Calculated properties

## LaTiNO2 (I212121), yttrium-for-lanthanum substitution (YLa), 1 out of 6
PET-OMat-S (machine-learned potential) results
substitution energy: 0.20 eV

## Na14Mn2O9 (P-3), hydrogen-for-oxygen substitution (HO) (site 3 of 3), 1 out of 9
PBEsol results
substitution energy: 4.23 eV

## ordered NbAs0.5P0.5 (Imm2), silicon-for-phosphorus substitution (SiP), 1 out of 9
PET-OMAD-S (machine-learned potential) results
substitution energy: 1.31 eV

## TaMoS2Se2 (P-6m2), Bi substituting for Ta, 1 in 4
PBEsol results
remark: doubtful: it includes the strain energy of another functional's geometry
substitution energy: 5.37 eV

## BiSbSeTe2 (Cm), arsenic-for-tellurium substitution (AsTe) (site 1 of 4), 1 out of 12
LDA results
substitution energy: 0.70 eV

## HfSiC2 (P3m1), aluminum-for-silicon substitution (AlSi) (site 1 of 2), 1 out of 8
r2SCAN results
substitution energy: 1.00 eV

## layered Li2MnO3 (C2/m), F substituting for O (site 2 of 2), 1 in 18
PBEsol results
substitution energy: -0.35 eV

## ordered AlSe0.5S0.5 (R3m), chlorine-for-sulfur substitution (ClS) (site 1 of 2), 1 out of 8
PBE+D3(BJ) results
substitution energy: 0.95 eV

## In3P2Sb (P3m1), Se substituting for Sb, 1 in 4
PBE results
substitution energy: -0.70 eV

## ordered In0.25Ga0.75Te (P3m1), lead-for-indium substitution (PbIn), 1 out of 4
MACE-MPA-0 (machine-learned potential) results
remark: doubtful: it includes the strain energy of another functional's geometry
substitution energy: 0.80 eV

## ordered ZnSn0.5Ge0.5O3 (R3), nitrogen-for-oxygen substitution (NO) (4-fold site), 1 out of 24
r2SCAN results
remark: doubtful: it includes the strain energy of another functional's geometry
substitution energy: 4.52 eV

## ordered Ta0.4Nb0.6N (P-6m2), titanium-for-tantalum substitution (TiTa), 1 out of 8
r2SCAN results
substitution energy: -0.46 eV

## Y3In2N5 (R-3m), zinc-for-indium substitution (ZnIn), 1 out of 6
PBE results
substitution energy: 1.29 eV

## PtPdTe2S2 (Pm), bromine-for-sulfur substitution (BrS) (next to 2 Pd and 1 Pt), 1 out of 8
optB88-vdW results
remark: doubtful: it includes the strain energy of another functional's geometry
substitution energy: 0.02 eV

## elemental silicon, substitutional antimony (SbSi), 1 out of 32
PBE results
substitution energy: 0.99 eV

## ordered GaP0.8As0.2 (I-4), germanium-for-arsenic substitution (GeAs), 1 out of 4
PBE results
substitution energy: 1.43 eV

## ordered Sn1.5Ge0.5SiN4 (Pm), cerium-for-tin substitution (CeSn) (site 1 of 3), 1 out of 6
MACE-MPA-0 (machine-learned potential) results
substitution energy: -2.71 eV

## RuCoNi2Si8 (P2/m), Zn substituting for Ni (site 2 of 2), 1 in 4
LDA results
remark: doubtful: it includes the strain energy of another functional's geometry
substitution energy: 2.73 eV

## ordered Cd0.25Hg0.75Se (P-42m), magnesium-for-mercury substitution (MgHg) (site 2 of 2), biaxial ε∥ = -0.5% on (001), doping level 1/12
r2SCAN+D3(BJ) results
remark: doubtful: it includes the strain energy of another functional's geometry
substitution energy: -2.40 eV

## ordered Ta0.25Nb0.75C (P-6m2), hafnium-for-niobium substitution (HfNb) (site 2 of 2), 1 out of 12
PBE results
remark: doubtful: it includes the strain energy of another functional's geometry
substitution energy: -0.46 eV

## MoSeTe (P-6m2), chlorine-for-selenium substitution (ClSe), 1 out of 8
LDA results
remark: doubtful: it includes the strain energy of another functional's geometry
substitution energy: 0.40 eV

## B2 CoFe, boron-for-cobalt substitution (BCo), 1 out of 16
MACE-MPA-0 (machine-learned potential) results
substitution energy: 1.52 eV

## ordered Hf0.5Zr0.5SeTe (P3m1), iodine-for-selenium substitution (ISe) (next to 3 Hf), 1 out of 8
r2SCAN+D3(BJ) results
substitution energy: 0.63 eV

## Nb2TiMoN4 (P-3m1), tungsten-for-titanium substitution (WTi), 1 out of 4
r2SCAN results
remark: doubtful: it includes the strain energy of another functional's geometry
substitution energy: 2.33 eV

## barium hexafluorostannate (R-3), bismuth-for-tin substitution (BiSn), 1 out of 4
SevenNet-l3i5+D3(BJ) (machine-learned potential) results
remark: doubtful: it relaxed to a cell whose proportions differ from the given one's by over 8%
substitution energy: 2.37 eV

## SrMg2As2 (P-3m1), antimony-for-magnesium substitution (SbMg), 1 in every 12, with -3% equibiaxial strain parallel to (0001) in the ordered crystal's frame
SevenNet-0 (machine-learned potential) results
substitution energy: 1.77 eV

## sulvanite copper niobium sulfide (P-43m), titanium-for-niobium substitution (TiNb), 1 out of 4
MACE-MPA-0 (machine-learned potential) results
substitution energy: -0.64 eV

## NbRh (P4/mmm), zirconium-for-niobium substitution (ZrNb), 1 out of 16
PET-OMAD-S (machine-learned potential) results
substitution energy: -0.52 eV

## C15 CsBi2, tin-for-bismuth substitution (SnBi), 1 out of 16
PET-OMat-S (machine-learned potential) results
substitution energy: 0.14 eV

## argentous oxide (Cmme), lead-for-silver substitution (PbAg) (site 1 of 2), biaxial ε∥ = +1.6% on (110), doping level 1/16
optB88-vdW results
remark: doubtful: it includes the strain energy of another functional's geometry
substitution energy: -0.47 eV

## ordered GaP0.4As0.6 (R3m), silicon-for-arsenic substitution (SiAs) (site 2 of 3), 1 out of 12
PBEsol results
substitution energy: 1.24 eV

## BeZn4SeTe4 (Cm), antimony-for-zinc substitution (SbZn) (site 4 of 4), 1 out of 12
revPBE results
remark: doubtful: it includes the strain energy of another functional's geometry
substitution energy: 2.68 eV